{"formula": "half-Heusler LiAlSi", "case": "v_Al^0 defect, 48-atom cell", "xc": "HSE06", "calculated largest energy gap near the Fermi level [eV]": 0.323, "calculated energy of the lowest unoccupied state relative to the highest occupied state [eV]": 0.000}
{"formula": "WO3", "sg": "P4/nmm", "xc": "LDA+SOC", "calculated largest energy gap near the Fermi level [eV]": 0.371, "calculated energy of the lowest unoccupied state relative to the highest occupied state [eV]": 0.371, "lab value": "WO3 (P21/c): band gap 2.8 eV (n-type)"}
{"formula": "CsCu3O2", "sg": "P-3m1", "case": "Zn_Cu defect, 1 in 18", "xc": "HSE06", "calculated largest energy gap near the Fermi level [eV]": 1.580, "calculated energy of the lowest unoccupied state relative to the highest occupied state [eV]": 1.007, "total magnetization of the cell [Bohr magnetons]": 1, "maximum atom-resolved spin moment [Bohr magnetons]": 0.146}
{"formula": "Hf2Sn2S7Se", "sg": "Pm", "case": "neutral Se-on-Sn antisite (next to 6 S), 24-atom cell", "xc": "HSE06+D3(BJ)", "calculated largest energy gap near the Fermi level [eV]": 0.942, "calculated energy of the lowest unoccupied state relative to the highest occupied state [eV]": 0.942}